DFT results

Crystal, Symmetry, System, Method, Harmonic wavenumber [cm⁻¹], Harmonic frequency with the defect's H replaced by D [cm⁻¹], Harmonic wavenumber after ¹⁶O → ¹⁸O isotopic substitution of one oxygen atom 0.97 Å from the defect's hydrogen [cm⁻¹]
monoclinic HfO2, P21/c, "Al on Hf's site next to interstitial H, charge 0, C1 symmetry, local vibrational mode: the highest of 2, mainly a stretch of O-H", DFT-r2SCAN, 3622, 2632, 3610